First-principles data

[DFT (r2SCAN)] C16H16N2O3 (space group P-1): r2SCAN gap without the coupling = 2.69 eV
[r2SCAN+rVV10] EuICl (space group Pnma): magnetisation = 0.92 T
[DFT (r2SCAN)] Sn2InK6 (space group R-3m): interband ε2 (3 eV) = 8.3, interband ε2 (5 eV) = 2.1
[DFT (r2SCAN)] RuMoV14 (space group P4/mmm): nearest neighbours (V–V) = 2.58 Å, nearest neighbours (V–Ru) = 2.59 Å, nearest neighbours (V–Mo) = 2.60 Å
[r2SCAN+rVV10] C2H4ClF6OSb (space group P21/c): electrons per atom (filled shells, Sb 5s) = 0.6, band centre from the valence band top (filled shells, Sb 5s) = -7.14 eV, electrons per atom (filled shells, Sb 5p) = 0.8, band centre from the valence band top (filled shells, Sb 5p) = -4.01 eV, electrons per atom (filled shells, H 1s) = 0.7, band centre from the valence band top (filled shells, H 1s) = -4.48 eV
[DFT (r2SCAN)] Sc2SbO (space group Pmmn): mean interband ε2 from 800 to 2500 nm = 11
[r2SCAN+U] MnAcTeO6 (space group Cc): magnetisation = 0.36 T
[r2SCAN+U+rVV10] CoIF2 (space group C2/m): net moment = 0.00 μB per atom